Calculated properties

compound & space group & theory & incompressibility [GPa] \\
\hline
MnFe$_6$Ga$_3$ & P2$_1$/m, monoclinic & DFT-r2SCAN & 132 \\
NaTaN$_2$ & R$\bar{3}$m, rhombohedral & r²SCAN+rVV10 & 151 \\
C14 WBe2 & P63/mmc & DFT-r2SCAN & 227 \\
Sr2Pd & Pnma & r²SCAN+rVV10 & 31 \\
CuGaAl$_4$Se$_8$ & P$\bar{4}$2m, tetragonal & DFT-r2SCAN & 45 \\
In$_2$SnS & I$\bar{4}$2d, tetragonal & r²SCAN+rVV10 & 46 \\
zinc silicate & I$\bar{4}$2d, tetragonal & DFT-r2SCAN & 148 \\
alpha-VTeO$_4$ & - & r²SCAN+U+rVV10 & 46 \\
tetragonal ErFe₄Al₈ & I4/mmm, tetragonal & DFT-r2SCAN & 121 \\
ScTe2 & P-3m1 & r²SCAN+rVV10 & 28 \\
LiCaPd & Pnma, orthorhombic & DFT-r2SCAN & 42 \\
TaMo3 & Fm-3m & DFT-r2SCAN & 257 \\
KAgSe & P4/nmm & r²SCAN+rVV10 & 34 \\
gadolinium titanium tantalate & P312, trigonal & DFT-r2SCAN & 164 \\
CsCu$_3$TiSe$_4$ & P2$_1$/m, monoclinic & r²SCAN+rVV10 & 29 \\
Pd$_2$SnBi & Pmmn, orthorhombic & r²SCAN+rVV10 & 113 \\
ZrNbO4 & C2/m & r²SCAN+rVV10 & 184 \\
sigma-phase Ta$_2$Al & - & DFT-r2SCAN & 185 \\
Fe$_5$(PO$_4$)$_4$ & P$\bar{1}$, triclinic & DFT-r2SCAN & 92 \\
CaMg$_4$Ir & Cmcm, orthorhombic & DFT-r2SCAN & 44 \\
SrCu$_3$Se$_3$ & R$\bar{3}$, rhombohedral & r²SCAN+rVV10 & 56 \\
Na$_5$VO$_5$ & Pbcm, orthorhombic & DFT-r2SCAN & 51 \\
Ca2Pd2Ga & C2/c & DFT-r2SCAN & 68 \\
KNaGdNbO$_5$ & P4/nmm, tetragonal & DFT-r2SCAN & 86 \\
TiV$_5$C$_6$ & C2/m, monoclinic & DFT-r2SCAN & 311 \\
Y$_3$Sc$_2$Al$_3$O$_{12}$ garnet & - & DFT-r2SCAN & 171 \\
InAlSb$_2$ & I$\bar{4}$2d, tetragonal & r²SCAN+rVV10 & 52 \\
Nd$_2$BiO$_2$ & I4/mmm, tetragonal & DFT-r2SCAN & 69 \\
AgMn(PO$_4$)$_2$ & P2$_1$/c, monoclinic & r²SCAN+U & 83 \\
La4Ga2Sn5 & P2/m & DFT-r2SCAN & 61 \\
Nb$_3$N$_2$ & R$\bar{3}$c, rhombohedral & r²SCAN+rVV10 & 293 \\
CsAgThS$_3$ & Cmcm, orthorhombic & r²SCAN+rVV10 & 35 \\